{"formula": "(11-20) Rb₂NaMnH₆ surface", "sg": "P-3m1", "case": "5.9 Å slab", "xc": "PBEsol", "remark": "doubtful: the gap is so narrow that the bands may be crossed or inverted", "calculated band gap [eV]": 0.08}